First-principles data

ordered MgS0.5Se0.5 (P-4m2) (-0.5% uniaxial strain along [110]) was studied in WC, where its E(ε) − E(0) equals 0.060 meV per atom and its uniaxial normal stress (compression negative) equals -0.124 GPa. Within SevenNet-l3i5+D3(BJ) (machine-learned potential), Al2GaInO6 (R3) (-1% biaxial strain in the (0001) plane) is found to have an E(ε) − E(0) of 2.885 meV per atom and an avg. in-plane stress (+ = tension) of -4.717 GPa. NbYN2S (P-6m2) (+0.5% uniaxial strain along [0001]) was studied in GGA-PBE, where its E(ε) − E(0) equals 0.170 meV per atom and its uniaxial normal stress (compression negative) equals 0.843 GPa. Within Stillinger-Weber (force field), ordered CdS0.5Se0.5 (P3m1) (+2.25% biaxial strain in the (11-20) plane) is found to have an E(ε) − E(0) of 9.705 meV per atom and an avg. in-plane stress (+ = tension) of 2.575 GPa. Within GGA-PBEsol, SnSi5 (Imm2) (-2% biaxial strain in the (001) plane) is found to have an E(ε) − E(0) of 8.385 meV per atom and an avg. in-plane stress (+ = tension) of -3.035 GPa. Within PET-OMAD-S (machine-learned potential), chalcopyrite CuAlSe2 (I-42d) (+3% biaxial strain in the (001) plane, other dimensions held) is found to have an E(ε) − E(0) of 16.65 meV per atom and an avg. in-plane stress (+ = tension) of 3.905 GPa. TiHf2N3 (I4/mmm) (+3% shear strain between [110] and [001]) was studied in PET-OMat-S (machine-learned potential), where its E(ε) − E(0) equals 3.584 meV per atom and its shearing stress equals 3.438 GPa. Within rev-vdW-DF2, WMoS2Se2 (Pm) (+3% biaxial strain in the (001) plane, other dimensions held) is found to have an E(ε) − E(0) of 24.91 meV per atom and an avg. in-plane stress (+ = tension) of 6.672 GPa. Within MEAM (force field), NiPd (R-3m) (+2% biaxial strain in the (0001) plane, other dimensions held) is found to have an E(ε) − E(0) of 13.21 meV per atom and an avg. in-plane stress (+ = tension) of 7.529 GPa. TiHfSr2O6 (P4/mmm) (+3% biaxial strain in the (001) plane) was studied in GGA-PBEsol, where its E(ε) − E(0) equals 25.92 meV per atom and its avg. in-plane stress (+ = tension) equals 10.34 GPa. ordered Ga0.5Al0.5N (R3m) (+6.75% shear strain between [11-20] and [1-100]) was studied in PBEsol+D3(BJ), where its E(ε) − E(0) equals 20.23 meV per atom and its shearing stress equals 8.863 GPa. Within PET-OMat-S (machine-learned potential), Nb3Zr2C2N3 (R3m) (-2% biaxial strain in the (11-20) plane) is found to have an E(ε) − E(0) of 14.17 meV per atom and an avg. in-plane stress (+ = tension) of -9.975 GPa. Within GFN1-xTB (tight binding), hexagonal boron nitride (-0.75% biaxial strain in the (0001) plane) is found to have an E(ε) − E(0) of 3.584 meV per atom and an avg. in-plane stress (+ = tension) of -8.460 GPa. Within SevenNet-l3i5 (machine-learned potential), SnNi3PbS2 (R-3m) (-1.2% biaxial strain in the (0001) plane) is found to have an E(ε) − E(0) of 0.999 meV per atom and an avg. in-plane stress (+ = tension) of -0.753 GPa. Al12Sb3PAs8 (Cm) (+1.5% biaxial strain in the (001) plane, other dimensions held) was studied in PET-OMAD-S (machine-learned potential), where its E(ε) − E(0) equals 4.852 meV per atom and its avg. in-plane stress (+ = tension) equals 2.095 GPa. Within GGA-PBEsol, MgAg6Cl8 (Fm-3m) (+1.6% biaxial strain in the (110) plane) is found to have an E(ε) − E(0) of 1.255 meV per atom and an avg. in-plane stress (+ = tension) of 0.605 GPa. NiCo4Fe5 (R-3m) (+0.75% biaxial strain in the (0001) plane) was studied in MACE-MPA-0 (machine-learned potential), where its E(ε) − E(0) equals 1.751 meV per atom and its avg. in-plane stress (+ = tension) equals 3.167 GPa. Within SevenNet-0 (machine-learned potential), Si5GeP8 (Pm) (-3% biaxial strain in the (010) plane) is found to have an E(ε) − E(0) of 11.97 meV per atom and an avg. in-plane stress (+ = tension) of -2.998 GPa. LaPbBaPO6 (F-43m) (+2% biaxial strain in the (001) plane) was studied in GGA-PBEsol, where its E(ε) − E(0) equals 9.118 meV per atom and its avg. in-plane stress (+ = tension) equals 5.475 GPa. indium monoarsenide (-1.5% uniaxial strain along [111]) was studied in LDA, where its E(ε) − E(0) equals 1.837 meV per atom and its uniaxial normal stress (compression negative) equals -1.368 GPa. Within PET-OMat-S (machine-learned potential), thallium tetrafluoroaluminate (I4/mcm) (+0.75% biaxial strain in the (110) plane) is found to have an E(ε) − E(0) of 0.615 meV per atom and an avg. in-plane stress (+ = tension) of 0.875 GPa. La5AgPb3 (P63/mcm) (+1.6% biaxial strain in the (10-10) plane) was studied in r²SCAN, where its E(ε) − E(0) equals 3.631 meV per atom and its avg. in-plane stress (+ = tension) equals 1.147 GPa. ordered In0.5Ga1.5O3 (Cm) (-2% uniaxial strain along [100]) was studied in PET-OMat-S+D3(BJ) (machine-learned potential), where its E(ε) − E(0) equals 1.935 meV per atom and its uniaxial normal stress (compression negative) equals -2.754 GPa. AlTi4GeC2 (P-6m2) (+1.2% biaxial strain in the (0001) plane) was studied in PET-OMat-S (machine-learned potential), where its E(ε) − E(0) equals 4.143 meV per atom and its avg. in-plane stress (+ = tension) equals 3.917 GPa. CdGe2SiTe5 (P3m1) (-1.6% biaxial strain in the (0001) plane) was studied in rev-vdW-DF2 (remark: doubtful), where its E(ε) − E(0) equals 1.397 meV per atom. strontium tin oxide (Imma) (+2.4% uniaxial strain along [100], other dimensions held) was studied in rigid-ion Morse (force field), where its E(ε) − E(0) equals 6.241 meV per atom and its uniaxial normal stress (compression negative) equals 6.053 GPa. Within GGA-PBE, CdZnS2 (P-4m2) (-3% biaxial strain in the (001) plane) is found to have an E(ε) − E(0) of 9.237 meV per atom and an avg. in-plane stress (+ = tension) of -2.086 GPa. Zr5HfN6 (C2/m) (+1.5% uniaxial strain along [010], other dimensions held) was studied in CHGNet 0.3.0 (machine-learned potential), where its E(ε) − E(0) equals 2.183 meV per atom and its uniaxial normal stress (compression negative) equals 3.922 GPa. ordered Si0.5Ge2.5N4 (Pm) (+0.8% biaxial strain in the (001) plane) was studied in r²SCAN, where its E(ε) − E(0) equals 1.684 meV per atom and its avg. in-plane stress (+ = tension) equals 2.983 GPa. Within GFN1-xTB (tight binding), ordered In0.8Al0.2P (R3m) (-1% biaxial strain in the (0001) plane) is found to have an E(ε) − E(0) of 2.010 meV per atom and an avg. in-plane stress (+ = tension) of -1.277 GPa. Within GGA-PBE, SnPbCs2Br6 (P4/mmm) (+1.2% uniaxial strain along [100]) is found to have an E(ε) − E(0) of 0.693 meV per atom and a uniaxial normal stress (compression negative) of 0.462 GPa. Within Stillinger-Weber (force field), zinc-blende ZnS (F-43m) (+1% biaxial strain in the (001) plane) is found to have an E(ε) − E(0) of 1.011 meV per atom and an avg. in-plane stress (+ = tension) of 0.811 GPa.